Computed values

| Crystal | Space group | Method | Result | observed |
|---|---|---|---|---|
| full-Heusler Ru₂VSi | - | DFT (r2SCAN) | V/N 12.8 A^3/atom | - |
| cubic GaAl₄Se₄S₄ | F4̄3m, cubic | r²SCAN+rVV10 | ΔEf -0.94 eV/atom | - |
| Li2GaRhTi2O8 | Cmc21 | hybrid DFT (HSE06) | calculated bandgap 2.94 eV | - |
| cubic K₃SbO₃ | P2₁3, cubic | r²SCAN+rVV10 | calculated bandgap 3.72 eV | - |
| Gd3GaO | Pm-3m | DFT (r2SCAN) | D_calc 8.61 g/cm^3; E_compound − E_competing phases 55 meV/atom; cohesive energy of the solid 5.03 eV/atom; electronic density of states at the Fermi level N(EF) 0.41 per eV per atom | - |
| monoclinic BiAsS₃ | P2₁/c, monoclinic | r²SCAN+D4 | magnetic moment per atom 0.00 μB/atom | - |
| rhombohedral Cd₄Ti₈N₇ | R3̄m, rhombohedral | DFT (r2SCAN) | calculated bandgap 0.00 eV | - |
| MgZnSnIrSbO8 | P2 | hybrid DFT (HSE06) | ΔEf -1.55 eV/atom | - |
| rhombohedral MgHgSeS | R3m, rhombohedral | DFT (r2SCAN) | magnetic moment per atom 0.00 μB/atom | - |
| Sc3Al5O12 | Ia-3d | DFT (r2SCAN) | D_calc 3.86 g/cm^3; E_compound − E_competing phases 26 meV/atom; cohesive energy of the solid 6.69 eV/atom | - |
| trigonal CaY₃BiSi₃O₁₃ | P3̄, trigonal | DFT (r2SCAN) | ΔEf -3.25 eV/atom | - |
| In2S3 | Pbcn | DFT-PBEsol | ΔEf -0.56 eV/atom | In2S3 (I41/amd): formation enthalpy = -356 kJ/mol |
| trigonal Ni₇Be₅ | P3̄m1, trigonal | DFT (r2SCAN) | magnetic moment per atom 0.00 μB/atom | - |
| cubic MgSc₂O₄ | Fd3̄m, cubic | hybrid DFT (HSE06) | V/N 11.9 A^3/atom | - |
| monoclinic RbCa₂Th₂Ti₄VO₁₆ | C2/c, monoclinic | DFT (r2SCAN) | maximum local moment m_max 1.30 μ_B; magnetization 0.00 T; ferromagnetic stabilization energy relative to the lowest competing magnetic order -16 meV per magnetic atom | - |
| orthorhombic AgSbSiO₅ | Pnna, orthorhombic | DFT (r2SCAN) | D_calc 5.21 g/cm^3; E_compound − E_competing phases 30 meV/atom; cohesive energy of the solid 4.86 eV/atom | - |